Relaxed structures from a DFT study of these cases:
- a Ge dangling bond (backed by two Ge and one O) with Sb in place of the Ge near the interface of Al2O3 on Ge(001)
- a Ge dangling bond (backed by two Ge and one O) near the interface of Al2O3 on Ge(001)

They can include metastable forms and reference structures, such as a clean host or a free molecule. Learned potentials proposed many of the starting structures, and made any amorphous part.

A periodic cell (Al52Ge95H3O90Sb, charge -1, net moment 1 μB), relaxed in r2SCAN:
241
Lattice="11.3521 0 0 0 11.3521 0 0.9681 0.4424 29.8057" pbc="T T T"
O 8.522 8.748 0.074
Ge 5.014 10.575 0.421
Ge 2.057 1.96 0.522
Ge 4.394 4.235 0.485
Ge 7.477 1.426 0.685
Ge 10.589 4.881 0.732
Ge 1.072 6.543 0.809
Ge 7.457 7.448 0.823
Ge 9.876 9.709 0.873
Ge 3.348 0.32 1.894
Ge 5.971 2.936 1.92
Ge 0.29 3.034 1.917
Ge 3.068 5.739 1.964
Ge 5.824 8.799 1.973
Ge 8.838 5.856 2.098
Ge 0.232 8.47 2.078
Ge 8.768 0.065 2.189
Ge 1.747 10.124 3.225
Ge 4.46 7.258 3.337
Ge 10.276 1.556 3.392
Ge 7.331 4.413 3.373
Ge 4.628 1.595 3.505
Ge 1.747 4.303 3.47
Ge 7.325 10.001 3.541
Ge 10.175 7.227 3.626
Ge 0.352 0.135 4.785
Ge 8.79 2.976 4.788
Ge 5.924 5.854 4.788
Ge 3.074 8.684 4.77
Ge 5.971 0.127 4.916
Ge 3.15 2.942 4.913
Ge 0.296 5.738 4.879
Ge 8.757 8.645 4.979
Ge 1.682 7.238 6.236
Ge 1.721 1.517 6.3
Ge 7.406 1.564 6.278
Ge 4.546 4.427 6.263
Ge 10.197 4.354 6.277
Ge 7.33 7.199 6.317
Ge 4.505 10.053 6.258
Ge 10.24 10.104 6.26
Ge 8.825 0.155 7.698
Ge 0.264 2.941 7.694
Ge 5.963 2.987 7.675
Ge 3.106 5.829 7.668
Ge 8.78 5.777 7.7
Ge 0.26 8.633 7.67
Ge 5.918 8.649 7.698
Ge 3.123 11.451 7.714
Ge 10.221 1.544 9.149
Ge 4.55 1.551 9.11
Ge 1.685 4.394 9.099
Ge 7.373 4.369 9.126
Ge 4.501 7.234 9.104
Ge 10.195 7.213 9.121
Ge 1.681 10.032 9.089
Ge 7.374 10.073 9.098
Ge 5.991 0.159 10.546
Ge 3.074 2.934 10.519
Ge 5.923 5.807 10.483
Ge 3.073 8.63 10.516
Ge 8.767 8.639 10.534
Ge 11.644 11.441 10.516
Ge 8.791 2.962 10.551
Ge 11.63 5.804 10.558
Ge 4.489 4.399 11.882
Ge 7.311 7.206 11.926
Ge 4.495 10.072 11.876
Ge 10.211 10.063 11.939
Ge 1.673 1.487 11.976
Ge 7.419 1.558 12.021
Ge 10.233 4.339 11.975
Ge 1.677 7.261 12.001
Ge 5.915 3.043 13.313
Ge 8.793 5.806 13.311
Ge 5.856 8.655 13.292
Ge 11.574 2.837 13.435
Ge 3.103 5.79 13.354
Ge 11.619 8.716 13.429
Ge 3.121 11.425 13.387
Ge 8.928 11.506 13.429
Ge 7.328 10.084 14.604
Ge 4.623 1.5 14.717
Ge 1.665 4.343 14.728
Ge 7.442 4.331 14.769
Ge 10.187 7.223 14.76
Ge 4.451 7.264 14.779
Ge 1.68 10.127 14.938
Ge 10.132 1.629 15.144
Ge 6.415 0.489 15.977
Ge 6.234 6.07 15.968
Ge 8.556 8.572 16.013
Ge 3.069 2.81 16.072
Sb 10.956 5.143 16.149
Ge 2.785 8.37 16.242
Ge 7.922 2.462 16.353
Ge 0.582 0.418 16.553
O 7.436 7.254 16.671
O 1.691 7.108 16.847
O 1.778 1.884 17.083
O 6.377 3.133 17.369
O 3.645 9.283 17.448
O 9.104 9.499 17.365
H 5.903 11.514 17.366
O 3.58 3.536 17.629
O 5.768 5.846 17.706
O 8.709 2.323 18.04
O 11.718 10.98 18.077
O 6.511 9.176 18.215
Al 5.243 4.221 18.373
Al 1.042 6.78 18.476
Al 6.61 7.353 18.517
Al 1.861 3.128 18.558
Al 4.813 9.215 18.683
O 1.667 5.063 18.818
Al 7.06 2.422 18.968
O 11.431 3.034 18.965
Al 8.351 9.374 18.975
O 5.785 1.297 19.242
O 1.277 8.303 19.247
O 10.775 6.223 19.292
O 8.147 7.57 19.377
Al 11.711 9.762 19.377
Al 9.883 2.227 19.512
O 5.06 7.691 19.547
O 6.622 3.966 19.718
O 4.366 4.763 19.814
O 10.064 9.17 19.826
Al 11.24 4.598 19.978
O 4.486 10.404 19.952
O 7.722 10.667 20.051
O 2.503 2.995 20.221
Al 6.042 11.307 20.23
O 8.127 1.898 20.335
Al 2.708 4.92 20.323
Al 9.805 7.431 20.295
O 10.278 0.702 20.545
O 9.791 3.757 20.645
O 1.371 10.703 20.692
Al 5.629 4.427 21.115
O 2.976 6.561 21.083
Al 3.106 10.475 21.083
Al 4.531 7.493 21.235
Al 8.575 0.324 21.334
O 1.066 4.965 21.281
Al 11.632 0.443 21.64
Al 8.435 3.141 21.58
O 5.665 6.128 21.678
O 11.171 7.386 21.706
O 8.785 6.972 21.801
Al 2.731 2.387 21.867
Al 1.401 6.624 21.895
O 3.452 0.651 22.026
O 3.518 8.984 21.998
O 6.274 11.526 22.009
O 4.587 3.297 22.058
O 6.257 8.517 22.106
O 0.974 1.895 22.326
O 7.284 4.217 22.333
Al 7.085 6.981 22.263
O 8.837 1.688 22.559
O 8.513 10.349 22.672
Al 10.045 7.105 23.037
Al 4.91 0.598 23.068
Al 6.77 9.878 23.099
O 11.277 10.892 23.149
O 2.588 3.251 23.494
O 1.713 6.72 23.567
Al 4.31 3.46 23.802
Al 3.856 9.06 23.75
O 7.397 6.442 23.942
O 5.113 10.373 23.873
Al 0.907 2.694 24.043
Al 9.764 10.251 23.965
Al 7.124 4.585 24.087
O 10.386 5.787 24.223
O 10.007 8.455 24.171
O 4.833 1.829 24.318
Al 8.874 1.837 24.269
O 10.303 2.894 24.434
O 4.438 7.598 24.396
O 5.317 4.771 24.521
O 7.381 2.757 24.573
O 2.589 10.012 24.636
Al 1.052 10.913 24.55
Al 12.137 5.927 24.705
O 7.147 9.121 24.833
O 9.031 11.573 24.994
O 1.323 1.232 25.053
O 0.883 4.243 25.177
Al 9.942 4.405 25.387
Al 4.911 6.335 25.434
Al 7.65 7.467 25.362
O 11.222 10.067 25.58
O 8.163 4.713 25.668
Al 10.725 8.253 25.93
Al 5.175 1.471 26.058
O 12.026 6.976 26.132
O 6.58 11.731 26.183
Al 7.308 3.241 26.325
Al 6.423 9.972 26.266
O 9.052 7.634 26.405
Al 3.249 10.139 26.358
O 3.725 0.573 26.46
O 6.35 6.878 26.466
O 2.768 3.09 26.66
O 3.779 5.873 26.717
Al 8.397 11.678 26.732
Al 2.125 1.435 26.759
O 5.659 2.983 26.821
O 8.505 2.147 26.935
Al 0.916 3.837 26.953
O 10.455 4.055 27.046
O 2.759 8.503 26.965
O 4.883 9.595 26.957
O 1.696 10.965 27.228
Al 2.148 6.828 27.265
O 7.919 9.958 27.323
Al 11.267 10.567 27.432
O 11.939 2.165 27.491
Al 3.471 4.343 27.611
O 9.988 11.74 27.577
O 10.717 8.901 27.652
Al 10.142 2.274 27.769
O 1.78 5.084 27.864
Al 8.986 8.66 27.94
Al 6.398 6.819 28.273
Al 3.886 8.61 28.432
O 6.24 5.186 28.879
O 8.005 7.452 28.893
H 5.545 10.538 28.869
O 2.612 1.354 28.991
O 2.552 7.319 28.973
Al 2.136 11.033 28.997
O 5.254 7.787 29.066
H 10.978 5.052 29.163
O 11.771 10.788 29.306
O 9.618 2.594 29.44
O 3.956 3.77 29.365
O 3.3 9.914 29.457
O 7.318 0.747 29.667

A periodic cell (Al52Ge95H3O90Sb), relaxed in HSE06:
241
Lattice="11.3521 0 0 0 11.3521 0 0.9681 0.4424 29.8057" pbc="T T T"
O 8.528 8.743 0.082
Ge 5.005 10.562 0.441
Ge 2.054 1.959 0.527
Ge 4.383 4.235 0.484
Ge 7.461 1.425 0.678
Ge 10.595 4.882 0.743
Ge 1.073 6.551 0.811
Ge 7.464 7.452 0.82
Ge 9.875 9.71 0.864
Ge 3.343 0.318 1.899
Ge 5.966 2.939 1.916
Ge 0.303 3.042 1.93
Ge 3.073 5.747 1.959
Ge 5.837 8.798 1.986
Ge 8.842 5.86 2.1
Ge 0.235 8.48 2.073
Ge 8.774 0.074 2.178
Ge 1.75 10.126 3.223
Ge 4.467 7.258 3.337
Ge 10.282 1.56 3.388
Ge 7.333 4.413 3.368
Ge 4.631 1.6 3.502
Ge 1.76 4.316 3.47
Ge 7.338 10.011 3.539
Ge 10.183 7.236 3.621
Ge 0.359 0.138 4.78
Ge 8.796 2.98 4.78
Ge 5.931 5.857 4.783
Ge 3.08 8.688 4.764
Ge 5.981 0.136 4.909
Ge 3.16 2.951 4.909
Ge 0.311 5.753 4.869
Ge 8.769 8.655 4.974
Ge 1.694 7.247 6.238
Ge 4.517 10.057 6.243
Ge 1.73 1.525 6.288
Ge 7.415 1.569 6.274
Ge 4.558 4.431 6.26
Ge 10.213 4.365 6.254
Ge 7.341 7.206 6.304
Ge 10.25 10.11 6.255
Ge 8.835 0.159 7.693
Ge 0.276 2.956 7.672
Ge 5.974 2.993 7.671
Ge 3.123 5.836 7.665
Ge 8.802 5.787 7.675
Ge 0.271 8.646 7.669
Ge 5.931 8.659 7.681
Ge 3.139 11.459 7.694
Ge 4.56 1.548 9.101
Ge 10.234 1.565 9.124
Ge 1.699 4.396 9.086
Ge 7.405 4.377 9.097
Ge 4.526 7.244 9.093
Ge 10.201 7.222 9.111
Ge 1.699 10.052 9.077
Ge 7.381 10.075 9.092
Ge 6.003 0.162 10.543
Ge 3.087 2.933 10.507
Ge 8.798 2.962 10.533
Ge 5.978 5.824 10.452
Ge 11.642 5.81 10.536
Ge 3.093 8.643 10.494
Ge 8.776 8.645 10.531
Ge 11.668 11.484 10.489
Ge 4.557 4.391 11.812
Ge 10.246 4.341 11.946
Ge 7.329 7.212 11.948
Ge 4.504 10.076 11.872
Ge 10.225 10.11 11.883
Ge 1.685 1.505 11.992
Ge 7.433 1.561 12.016
Ge 1.692 7.271 11.964
Ge 3.173 5.786 13.24
Ge 5.926 3.041 13.305
Ge 8.805 5.773 13.307
Ge 5.854 8.664 13.309
Ge 11.632 8.767 13.348
Ge 11.547 2.841 13.437
Ge 3.136 11.424 13.397
Ge 8.95 11.515 13.413
Ge 1.801 4.302 14.594
Ge 10.172 7.312 14.65
Ge 7.349 10.095 14.593
Ge 4.641 1.497 14.724
Ge 7.436 4.327 14.775
Ge 4.453 7.203 14.762
Ge 1.643 10.142 14.93
Ge 10.124 1.627 15.151
Ge 6.449 0.501 15.969
Ge 6.25 6.064 15.995
Ge 8.544 8.575 16.019
Ge 3.091 2.794 16.094
Sb 11.506 5.623 16.103
Ge 2.745 8.326 16.177
Ge 7.918 2.486 16.378
Ge 0.571 0.437 16.564
O 7.449 7.25 16.664
O 1.486 7.056 16.878
O 1.763 1.907 17.077
O 6.369 3.14 17.379
O 9.095 9.484 17.372
H 5.949 11.513 17.362
O 3.599 9.101 17.453
O 3.565 3.55 17.636
O 5.783 5.847 17.723
O 8.702 2.336 18.048
O 11.713 10.99 18.075
O 6.476 9.153 18.21
Al 5.247 4.222 18.399
Al 6.601 7.352 18.55
Al 1.848 3.142 18.576
Al 1.027 6.785 18.651
Al 4.779 9.169 18.688
O 1.686 5.089 18.835
Al 7.047 2.402 18.975
O 11.418 3.055 18.982
Al 8.357 9.362 18.984
O 5.797 1.247 19.204
O 1.299 8.353 19.24
O 10.773 6.22 19.35
O 8.145 7.57 19.387
Al 11.703 9.793 19.391
Al 9.867 2.226 19.533
O 5.059 7.673 19.577
O 6.595 3.936 19.733
O 4.362 4.769 19.828
O 10.071 9.158 19.828
O 4.454 10.386 19.925
Al 11.212 4.578 20.026
O 7.72 10.646 20.048
O 2.494 3 20.23
Al 6.032 11.27 20.212
O 8.115 1.884 20.337
Al 9.79 7.436 20.336
Al 2.71 4.908 20.351
O 10.269 0.699 20.553
O 9.767 3.741 20.667
O 1.361 10.711 20.7
Al 5.62 4.421 21.137
O 2.95 6.565 21.089
Al 3.097 10.47 21.088
O 1.061 4.952 21.294
Al 4.523 7.49 21.265
Al 8.552 11.663 21.344
Al 8.406 3.12 21.595
Al 11.62 0.445 21.657
O 5.651 6.121 21.696
O 11.165 7.368 21.732
O 8.773 6.978 21.82
Al 2.725 2.381 21.88
Al 1.392 6.598 21.937
O 3.452 0.647 22.015
O 3.514 8.985 22.006
O 6.262 11.506 21.986
O 4.562 3.299 22.063
O 6.243 8.502 22.114
O 0.97 1.893 22.331
O 7.263 4.213 22.33
Al 7.07 6.971 22.283
O 8.814 1.673 22.564
O 8.501 10.337 22.673
Al 4.909 0.589 23.057
Al 10.032 7.095 23.061
Al 6.761 9.862 23.105
O 11.274 10.885 23.156
O 2.581 3.238 23.504
O 1.714 6.686 23.596
Al 4.302 3.448 23.811
Al 3.857 9.06 23.762
O 5.113 10.369 23.865
O 7.392 6.431 23.951
Al 9.76 10.244 23.964
Al 0.9 2.686 24.054
Al 7.11 4.577 24.092
O 10.378 5.779 24.236
O 10 8.452 24.177
O 4.832 1.816 24.308
Al 8.868 1.829 24.277
O 10.296 2.886 24.422
O 4.43 7.589 24.392
O 5.303 4.764 24.525
O 7.373 2.754 24.553
O 2.589 10.013 24.639
Al 1.047 10.906 24.563
Al 12.12 5.917 24.731
O 7.133 9.108 24.833
O 9.029 11.56 24.983
O 1.315 1.227 25.055
O 0.868 4.231 25.183
Al 9.931 4.386 25.388
Al 4.894 6.33 25.44
Al 7.634 7.458 25.372
O 11.217 10.058 25.582
O 8.154 4.697 25.662
Al 10.71 8.251 25.936
Al 5.174 1.456 26.051
O 12.014 6.98 26.141
O 6.579 11.72 26.168
Al 7.304 3.221 26.307
Al 6.414 9.966 26.263
O 9.037 7.629 26.406
Al 3.241 10.144 26.364
O 3.715 0.579 26.461
O 6.334 6.873 26.471
O 2.75 3.093 26.679
O 3.76 5.871 26.722
Al 8.395 11.663 26.714
Al 2.113 1.436 26.758
O 5.669 2.957 26.811
O 8.516 2.131 26.885
Al 0.9 3.83 26.959
O 10.442 4.045 27.045
O 2.754 8.506 26.967
O 4.873 9.602 26.952
O 1.687 10.968 27.223
Al 2.137 6.836 27.27
O 7.908 9.954 27.315
Al 11.257 10.564 27.43
O 11.925 2.159 27.486
Al 3.433 4.355 27.626
O 10.697 8.902 27.648
O 9.975 11.731 27.572
Al 10.129 2.263 27.757
O 1.756 5.091 27.865
Al 8.97 8.658 27.934
Al 6.384 6.822 28.278
Al 3.874 8.614 28.432
O 6.23 5.196 28.891
O 7.991 7.462 28.902
H 5.539 10.506 28.895
O 2.584 1.357 29.009
O 2.541 7.322 28.974
Al 2.126 11.035 28.989
O 5.24 7.791 29.064
H 10.979 5.037 29.178
O 11.764 10.777 29.296
O 9.578 2.588 29.414
O 3.942 3.773 29.376
O 3.289 9.92 29.45
O 7.291 0.745 29.7

A periodic cell (Al52Ge95H3O90Sb, charge -1, net moment 1 μB), relaxed in HSE06:
241
Lattice="11.3521 0 0 0 11.3521 0 0.9681 0.4424 29.8057" pbc="T T T"
O 8.531 8.741 0.076
Ge 5.003 10.562 0.448
Ge 2.051 1.959 0.532
Ge 4.38 4.236 0.49
Ge 7.462 1.424 0.681
Ge 10.593 4.88 0.749
Ge 1.07 6.55 0.812
Ge 7.462 7.453 0.815
Ge 9.874 9.708 0.864
Ge 3.338 0.316 1.906
Ge 5.962 2.936 1.922
Ge 0.298 3.038 1.937
Ge 3.065 5.743 1.97
Ge 5.835 8.795 1.989
Ge 8.834 5.858 2.102
Ge 0.229 8.476 2.081
Ge 8.771 0.071 2.183
Ge 1.744 10.124 3.232
Ge 4.463 7.257 3.345
Ge 10.277 1.556 3.398
Ge 7.327 4.412 3.375
Ge 4.625 1.597 3.511
Ge 1.749 4.31 3.482
Ge 7.333 10.007 3.547
Ge 10.173 7.23 3.628
Ge 0.351 0.133 4.792
Ge 8.789 2.977 4.79
Ge 5.923 5.853 4.794
Ge 3.074 8.684 4.775
Ge 5.972 0.129 4.92
Ge 3.151 2.945 4.922
Ge 0.294 5.742 4.884
Ge 8.759 8.649 4.985
Ge 1.682 7.239 6.242
Ge 1.72 1.519 6.305
Ge 7.407 1.566 6.282
Ge 4.548 4.427 6.273
Ge 10.196 4.354 6.28
Ge 7.33 7.201 6.321
Ge 4.507 10.053 6.261
Ge 10.242 10.104 6.268
Ge 8.825 0.155 7.704
Ge 0.263 2.942 7.699
Ge 5.965 2.987 7.682
Ge 3.106 5.83 7.674
Ge 8.781 5.778 7.704
Ge 0.261 8.632 7.678
Ge 5.918 8.65 7.703
Ge 3.126 11.452 7.718
Ge 4.552 1.55 9.117
Ge 1.685 4.394 9.105
Ge 7.376 4.37 9.132
Ge 4.501 7.235 9.109
Ge 10.195 7.212 9.128
Ge 1.684 10.032 9.094
Ge 7.375 10.073 9.105
Ge 10.221 1.545 9.155
Ge 3.075 2.932 10.525
Ge 5.925 5.807 10.487
Ge 3.073 8.629 10.523
Ge 8.767 8.637 10.543
Ge 11.646 11.441 10.518
Ge 5.994 0.159 10.554
Ge 8.791 2.963 10.558
Ge 11.63 5.803 10.565
Ge 4.494 4.398 11.885
Ge 7.311 7.203 11.936
Ge 4.497 10.07 11.882
Ge 10.215 10.063 11.942
Ge 1.674 1.485 11.981
Ge 7.421 1.558 12.031
Ge 10.236 4.337 11.984
Ge 1.676 7.26 12.008
Ge 5.919 3.045 13.321
Ge 8.797 5.804 13.319
Ge 5.855 8.652 13.3
Ge 11.574 2.832 13.441
Ge 3.107 5.787 13.353
Ge 11.621 8.719 13.436
Ge 3.124 11.425 13.391
Ge 8.937 11.509 13.434
Ge 7.335 10.085 14.6
Ge 4.621 1.504 14.72
Ge 1.671 4.339 14.726
Ge 7.445 4.333 14.781
Ge 10.185 7.227 14.765
Ge 4.448 7.256 14.786
Ge 1.688 10.125 14.945
Ge 10.137 1.628 15.153
Ge 6.421 0.493 15.969
Ge 6.234 6.07 15.983
Ge 8.548 8.57 16.023
Ge 3.063 2.805 16.083
Sb 10.96 5.141 16.127
Ge 2.781 8.359 16.25
Ge 7.92 2.466 16.36
Ge 0.589 0.414 16.555
O 7.421 7.265 16.673
O 1.675 7.109 16.846
O 1.773 1.881 17.084
O 6.373 3.132 17.375
O 9.091 9.495 17.37
H 5.915 11.501 17.356
O 3.654 9.257 17.45
O 3.573 3.529 17.634
O 5.778 5.84 17.716
O 8.705 2.328 18.036
O 11.72 10.966 18.068
O 6.509 9.175 18.234
Al 5.244 4.215 18.381
Al 1.031 6.774 18.474
Al 6.609 7.355 18.526
Al 1.857 3.128 18.562
Al 4.811 9.208 18.691
O 1.661 5.06 18.813
Al 7.055 2.407 18.964
O 11.426 3.033 18.964
Al 8.354 9.366 18.983
O 5.802 1.261 19.224
O 1.266 8.295 19.242
O 10.768 6.216 19.286
O 8.148 7.564 19.379
Al 11.71 9.756 19.371
Al 9.878 2.229 19.514
O 5.06 7.686 19.552
O 6.604 3.941 19.727
O 4.361 4.762 19.816
O 10.066 9.16 19.824
Al 11.235 4.594 19.97
O 4.484 10.396 19.956
O 7.732 10.656 20.06
O 2.497 2.996 20.224
Al 6.051 11.287 20.228
O 8.129 1.89 20.327
Al 2.701 4.917 20.317
Al 9.805 7.424 20.296
O 10.283 0.706 20.548
O 9.782 3.754 20.635
O 1.373 10.694 20.69
Al 5.619 4.424 21.118
O 2.967 6.556 21.082
Al 3.108 10.468 21.086
Al 4.522 7.484 21.234
Al 8.581 0.322 21.332
O 1.06 4.96 21.27
Al 11.638 0.438 21.639
Al 8.423 3.139 21.568
O 5.659 6.125 21.678
O 11.16 7.37 21.703
O 8.779 6.972 21.804
Al 2.733 2.385 21.868
Al 1.391 6.612 21.889
O 3.452 0.646 22.021
O 3.52 8.978 22.002
O 6.267 11.51 22.006
O 4.578 3.294 22.059
O 6.255 8.508 22.113
O 0.981 1.886 22.328
O 7.279 4.219 22.324
Al 7.079 6.974 22.265
O 8.83 1.691 22.549
O 8.512 10.35 22.671
Al 10.04 7.099 23.036
Al 4.907 0.587 23.063
Al 6.769 9.874 23.093
O 11.284 10.887 23.147
O 2.589 3.241 23.496
O 1.693 6.706 23.559
Al 4.31 3.449 23.8
Al 3.862 9.053 23.754
O 7.388 6.435 23.942
O 5.114 10.366 23.871
Al 0.908 2.687 24.04
Al 9.77 10.247 23.953
Al 7.118 4.581 24.079
O 10.378 5.785 24.225
O 10.009 8.453 24.164
O 4.832 1.818 24.311
Al 8.876 1.834 24.259
O 10.306 2.888 24.42
O 4.425 7.589 24.406
O 7.38 2.753 24.547
O 5.31 4.762 24.522
O 2.594 10.013 24.636
Al 1.054 10.909 24.552
Al 12.125 5.924 24.705
O 7.139 9.112 24.828
O 9.039 11.568 24.975
O 1.322 1.229 25.051
O 0.876 4.24 25.172
Al 9.938 4.392 25.375
Al 4.902 6.326 25.439
Al 7.636 7.46 25.359
O 11.224 10.06 25.574
O 8.16 4.698 25.652
Al 10.715 8.251 25.92
Al 5.178 1.46 26.05
O 12.023 6.982 26.124
O 6.583 11.722 26.164
Al 7.311 3.222 26.296
Al 6.417 9.969 26.254
O 9.041 7.63 26.394
Al 3.247 10.145 26.358
O 3.718 0.581 26.464
O 6.341 6.871 26.468
O 2.752 3.095 26.679
O 3.767 5.871 26.725
Al 8.4 11.667 26.704
Al 2.115 1.438 26.753
O 5.677 2.958 26.809
O 8.516 2.133 26.889
Al 0.902 3.835 26.946
O 10.445 4.049 27.035
O 2.755 8.509 26.968
O 4.877 9.604 26.95
O 1.689 10.971 27.221
Al 2.138 6.838 27.263
O 7.913 9.957 27.308
Al 11.26 10.563 27.422
O 11.927 2.164 27.48
Al 3.431 4.357 27.629
O 10.7 8.9 27.637
O 9.981 11.733 27.564
Al 10.131 2.266 27.753
O 1.754 5.095 27.858
Al 8.972 8.657 27.922
Al 6.385 6.822 28.275
Al 3.874 8.615 28.43
O 6.231 5.2 28.9
O 7.993 7.464 28.894
H 5.539 10.51 28.899
O 2.58 1.358 29.013
O 2.54 7.321 28.973
Al 2.125 11.036 28.987
O 5.241 7.792 29.059
H 10.983 5.034 29.182
O 11.764 10.772 29.294
O 9.581 2.584 29.413
O 3.939 3.775 29.377
O 3.289 9.921 29.448
O 7.29 0.744 29.704
